First-principles data

formula	system	method	remark	result
amorphous Si3N4 with 4.3 NH2 and 4.3 NH per 100 Å² of surface	reaction CF3COOH → C2O2F3* + H*, A = 1.16 nm², P = 10 Pa	transition-state theory on rev-vdW-DF2//r2SCAN+rVV10	this method missed its lab check on sticking probabilities; its edge-sharing tetrahedra may be unusually reactive; no saddle was found; one patch of a glass that a learned potential made; the product can fall back, so it assumes a further step that takes 1 s; the slab has a lower form	log10 of the net rate per site in s⁻¹, ignoring competing reactions (150 °C) 1.7; log10 of the net rate per site in s⁻¹, ignoring competing reactions (250 °C) -1.3; log10 of the net rate per site in s⁻¹, ignoring competing reactions (350 °C) -3.3; log10 of the net rate per site in s⁻¹, ignoring competing reactions (450 °C) -4.7
amorphous SiO2 with 4.1 OH per nm²	reaction [C2H5O]* + MoO2Cl2 → Cl* + [C2H5O]MoO2Cl at a full inhibitor layer of ethanol (bound by EtOH + OH* → C2H5O* + H2O; 3.4 per nm²), 1.45 nm² cell, gas at 10 Pa	transition-state theory on rev-vdW-DF2//r2SCAN+rVV10	not checked against measurements; an unconfirmed saddle; one patch of a glass that a learned potential made; the slab has a lower form; with estimated vibrations	log10 of the net rate per site in s⁻¹, ignoring competing reactions (250 °C) -7.6; log10 of the net rate per site in s⁻¹, ignoring competing reactions (400 °C) -6.1; log10 of the net rate per site in s⁻¹, ignoring competing reactions (550 °C) -5.2
bare Ru(0001)	reaction [C5H5N]* + Ru(PhEt)(Et-chd) → [C5H5N]Ru(PhEt)* + Et-chd (Ru(PhEt)(Et-chd) = (1-ethyl-1,4-cyclohexadiene)(ethylbenzene)ruthenium) at a full inhibitor layer of pyridine (bound by pyridine → pyridine*; 2.5 per nm²), 1.57 nm² cell, gas at 10 Pa	transition-state theory on r2SCAN+rVV10	not checked against measurements; a spectator ligand has slipped on or left its metal; from a constrained structure, not a true saddle; with estimated vibrations	log10 of the net rate per site in s⁻¹, ignoring competing reactions (150 °C) -11.2; log10 of the net rate per site in s⁻¹, ignoring competing reactions (250 °C) -9.1; log10 of the net rate per site in s⁻¹, ignoring competing reactions (350 °C) -7.7
clean (110) surface of tungsten	reaction Hf(OtBu)4 → Hf(OtBu)3* + OtBu* (Hf(OtBu)4 = tetrakis(tert-butoxo)hafnium) at a full inhibitor layer of acetylacetone (enol) (bound by Hacac → C5H7O2* + ½ H2; 2.7 per nm²), A = 1.48 nm², P = 10 Pa	transition-state theory on optB88-vdW//r2SCAN+rVV10	not checked against measurements; from a constrained structure, not a true saddle; the final products' energy is unknown; the inhibitors move aside, over an unknown barrier; with estimated vibrations	log10 of the net rate per site in s⁻¹, ignoring competing reactions (150 °C) -48.8; log10 of the net rate per site in s⁻¹, ignoring competing reactions (250 °C) -40.8; log10 of the net rate per site in s⁻¹, ignoring competing reactions (350 °C) -35.4
amorphous Al2O3 with 7.2×10¹⁴ OH/cm²	reaction MoCl5 → MoCl4* + Cl* at a full inhibitor layer of CF3C2H4SH (bound by CF3C2H4SH + OH* → C3H4SF3* + H2O; 2.7 per nm²), A = 1.11 nm², P = 10 Pa	transition-state theory on HSE06-D3(BJ)//r2SCAN+rVV10	not checked against measurements; a product has no bond to the surface, and might desorb; a surface atom is drawn up, over an unknown barrier; from a constrained structure, not a true saddle; one patch of a glass that a learned potential made; other bonds change too; the product can fall back, so it assumes a further step that takes 1 s; the slab has a lower form; with estimated vibrations	log10 of the net rate per site in s⁻¹, ignoring competing reactions (250 °C) -2.2; log10 of the net rate per site in s⁻¹, ignoring competing reactions (400 °C) -0.3; log10 of the net rate per site in s⁻¹, ignoring competing reactions (550 °C) -2.1
amorphous HfO2 with 6.7 OH per nm²	reaction O-H* + Ru(chd)(CO)3 → O-Ru(CO)3(chd·H)* (Ru(chd)(CO)3 = tricarbonyl(1,3-cyclohexadiene)ruthenium), 1.19 nm² cell, gas at 10 Pa	transition-state theory on r2SCAN+rVV10	this method missed its lab check on sticking probabilities; a lower path may exist; includes a surface proton's move; one patch of a glass that a learned potential made; the product can fall back, so it assumes a further step that takes 1 s; with estimated vibrations	log10 of the net rate per site in s⁻¹, ignoring competing reactions (150 °C) -22.2; log10 of the net rate per site in s⁻¹, ignoring competing reactions (250 °C) -20.7; log10 of the net rate per site in s⁻¹, ignoring competing reactions (350 °C) -19.6; log10 of the net rate per site in s⁻¹, ignoring competing reactions (450 °C) -18.9